1. clean Ge(111)-(2×2) with adatoms, reaction H2O(g) → OH* + H* (dissociative adsorption; OH goes to the Ge adatom and H to the Ge rest atom) at an adatom and the nearest rest atom (bare Ge and bare Ge), cell cross-section 1.66 nm² parallel to the surface: r²SCAN+rVV10 O-Ge bond length of the newly formed bond in the product 1.79 Å, H-Ge bond length of the newly formed bond in the product 1.54 Å